MACE-MPA-0 (machine-learned potential) predicts that orthorhombic In3BiS2SeTe3 (Imm2, orthorhombic) (remark: doubtful: the cell and its end members may not have kept one structure) has an excess enthalpy over a mechanical mixture of Imm2 In4S2SeTe3 and Imm2 Bi4S2SeTe3 of 4.185 meV/atom.